DFT results

formula; case; functional; remark; result
an As vacancy near the interface of Al2O3 on As-terminated GaAs(001); 3.6 Å into the GaAs from interface 1, the upper As-terminated (001) face of GaAs against Al2O3, at a site bonded to 4 Ga; HISS; "one site in one model; one charge is only metastable; includes a wider rearrangement of the stack; the defect moves or rebonds away from this site; the same calculation in HSE06 missed its lab check"; ε(+2/+1) − E_VBM, GaAs -0.25 eV
As-on-Ga substitution close to the HfO2/GaAs(110) heterointerface; interface 2, lower (110) surface of GaAs adjoining HfO2: site 1.1 Å within GaAs, bonded to 3 As + 1 O; HISS; "one site in one model; the same calculation in HSE06 missed its lab check"; ε(+2/0) − E_VBM, GaAs 0.18 eV